Computed values

With r2SCAN, we obtain for orthorhombic Hf2N3V (Immm) a calculated band gap of 0.00 eV. Calculations on MgIn2F4 (Imm2) with r2SCAN yield a density of 4.51 g/cm³ and a cohesive energy of 4.05 eV/atom.